First-principles data

With DFT-LDA, we obtain for tetragonal InO8P2Y in I-4m2 a bulk elastic modulus of 164 GPa.
Calculations on 3C-SiC in F-43m with GGA-PBEsol yield a bulk elastic modulus of 221 GPa. When it is measured, the bulk modulus is 227 GPa (3C, Raman).